Calculated properties

Calculations on orthorhombic ScAlSn (Cmcm, #63) with PBEsol yield a longitudinal wave speed cL in a polycrystal of 4.786 km/s, a transverse acoustic velocity vT in polycrystalline form of 2.434 km/s and a Debye temperature ΘD from the average sound velocity of 295.7 K.
With PBEsol, we obtain for orthorhombic Ca3YLu2Rh6 (Cmmm, #65) a longitudinal wave speed cL in a polycrystal of 4.203 km/s, a transverse acoustic velocity vT in polycrystalline form of 2.218 km/s and a Debye temperature ΘD from the average sound velocity of 277.5 K.
With PBEsol, we obtain for orthorhombic Ta3W2Ti (Cmm2, #35) a longitudinal wave speed cL in a polycrystal of 4.325 km/s, a transverse acoustic velocity vT in polycrystalline form of 1.975 km/s and a Debye temperature ΘD from the average sound velocity of 259.1 K.
Calculations on trigonal Be8SeO7 (P3m1, #156) with PBEsol yield a longitudinal wave speed cL in a polycrystal of 9.843 km/s, a transverse acoustic velocity vT in polycrystalline form of 5.778 km/s and a Debye temperature ΘD from the average sound velocity of 954.0 K.
With EAM (force field), we obtain for cubic ZrTiMoCu (F-43m, #216) a longitudinal wave speed cL in a polycrystal of 5.120 km/s, a transverse acoustic velocity vT in polycrystalline form of 2.521 km/s and a Debye temperature ΘD from the average sound velocity of 329.6 K.
With PBEsol, we obtain for monoclinic MgZnCd5Te7 (Cm, #8) a longitudinal wave speed cL in a polycrystal of 3.319 km/s, a transverse acoustic velocity vT in polycrystalline form of 1.629 km/s and a Debye temperature ΘD from the average sound velocity of 169.7 K.
With r2SCAN, we obtain for cubic Sc4Pd3PtBi4 (P-43m, #215) a longitudinal wave speed cL in a polycrystal of 4.070 km/s, a transverse acoustic velocity vT in polycrystalline form of 2.125 km/s and a Debye temperature ΘD from the average sound velocity of 250.3 K.
With PET-MAD-S 1.6 (machine-learned potential), we obtain for cubic KSrHgAs (F-43m, #216) a longitudinal wave speed cL in a polycrystal of 3.081 km/s, a transverse acoustic velocity vT in polycrystalline form of 1.723 km/s and a Debye temperature ΘD from the average sound velocity of 184.3 K.
Calculations on orthorhombic IrCu3 (Pmm2, #25) with PBEsol yield a longitudinal wave speed cL in a polycrystal of 4.725 km/s, a transverse acoustic velocity vT in polycrystalline form of 2.115 km/s and a Debye temperature ΘD from the average sound velocity of 308.5 K.
With PET-OMAD-S (machine-learned potential), we obtain for cubic TiRuIrGa (F-43m, #216) a longitudinal wave speed cL in a polycrystal of 5.543 km/s, a transverse acoustic velocity vT in polycrystalline form of 3.051 km/s and a Debye temperature ΘD from the average sound velocity of 422.0 K.
Calculations on cubic Y3HfO (Pm-3m, #221) with SevenNet-l3i5 (machine-learned potential) yield a longitudinal wave speed cL in a polycrystal of 4.221 km/s, a transverse acoustic velocity vT in polycrystalline form of 1.960 km/s and a Debye temperature ΘD from the average sound velocity of 234.8 K.
With PBEsol, we obtain for monoclinic La4Te2Se2H3F (Cm, #8) a longitudinal wave speed cL in a polycrystal of 4.588 km/s, a transverse acoustic velocity vT in polycrystalline form of 2.686 km/s and a Debye temperature ΘD from the average sound velocity of 321.8 K.
Calculations on orthorhombic Sr3CaS3O (Amm2, #38) with PBEsol yield a longitudinal wave speed cL in a polycrystal of 4.617 km/s, a transverse acoustic velocity vT in polycrystalline form of 2.808 km/s and a Debye temperature ΘD from the average sound velocity of 321.1 K.
Calculations on B2 FeSi (at 9 GPa) with PET-OMAD-S (machine-learned potential) yield a longitudinal wave speed cL in a polycrystal of 8.219 km/s, a transverse acoustic velocity vT in polycrystalline form of 4.530 km/s and a Debye temperature ΘD from the average sound velocity of 701.0 K. In the lab, FeSi (B20, P213) at ambient pressure shows a Debye temperature of 680 K (from elastic constants).
Calculations on InAl4Sb5 (Imm2) with PBEsol yield a longitudinal wave speed cL in a polycrystal of 4.376 km/s, a transverse acoustic velocity vT in polycrystalline form of 2.437 km/s and a Debye temperature ΘD from the average sound velocity of 259.6 K.
With PBEsol, we obtain for orthorhombic ZnPSe (Pmn2_1, #31) a longitudinal wave speed cL in a polycrystal of 4.488 km/s, a transverse acoustic velocity vT in polycrystalline form of 2.279 km/s and a Debye temperature ΘD from the average sound velocity of 286.0 K.